Sr3Mg4In2 (C2/m)
functional: DFT-r2SCAN
real part of the dielectric constant at a wavelength of 633 nm: -8.1
imaginary relative permittivity (2nk) at 633 nm: 9.6

CaNiAs2 (P4/nmm)
functional: DFT-r2SCAN
enthalpy of formation: -0.75 eV atom⁻¹

SrAg4Au2 (Cmmm)
functional: DFT-r2SCAN
enthalpy of formation: -0.30 eV atom⁻¹

monoclinic NpPaSr2O6 (#14)
functional: r2SCAN+U
net magnetization: 0.40 Bohr magnetons per atom

monoclinic Sc6TeSe5 (#12)
functional: DFT-r2SCAN
elastic tensor component C11: 133 GPa
elastic tensor component C12: 49.6 GPa
elastic tensor component C13: 61.7 GPa
elastic tensor component C22: 135 GPa
elastic tensor component C23: 61.4 GPa
elastic tensor component C33: 117 GPa

rhombohedral Al2Au4MgSc (#166)
functional: DFT-r2SCAN
σ_abs/V for a small spherical nanoparticle in water at λ = 400–700 nm: 18 μm²/μm³
σ_abs/V for a small spherical nanoparticle in water at λ = 700–1350 nm: 3.5 μm²/μm³

Rb2Pu2ZrSe6 (C2/m)
functional: r2SCAN+rVV10 shifted to the HSE06 gap
long-wavelength refractive index: 2.34
electronic part of the relative permittivity (εel): 5.48
refractive index n (λ = 589 nm): 2.60
birefringence in the long-wavelength limit: 0.339
birefringence value (Δn) at λ = 589 nm: 0.615
threshold energy for direct absorption of 1 per micrometer: 2.31 eV

orthorhombic Ti4CoTe4 (#72)
functional: r2SCAN+rVV10
total DOS at the Fermi energy calculated with SOC: 0.44 per eV per atom